DFT results

MoCl5 on the bare In2O3(111) surface, bixbyite structure, coverage 0.56 per nm², intact
functional: r²SCAN+rVV10
remark: partly dissociated, with a bond stretched by over 18%; at best metastable, as a reacted form is lower in r2SCAN+rVV10; a bond of the surface opens
shortest bond from adsorbate Cl to surface In: 2.56 Å
shortest bond from adsorbate Mo to surface O: 1.80 Å
largest change in Mo-Cl bond length on adsorption: 0.435 Å

wurtzite AlN, hafnium–vacancy defect pair (HfAl–VN), charge 0, spin 1, about Cs symmetry, nucleus: Al with 4 N at 1.89 to 1.93 Å, 4.82 Å from the atom with the most spin
functional: DFT-HSE06
remark: the isotropic part lacks core polarization
principal ²⁷Al hyperfine value (smallest in size): 5.51 MHz
principal ²⁷Al hyperfine value (middle in size): 5.60 MHz
principal ²⁷Al hyperfine value (largest in size): 7.37 MHz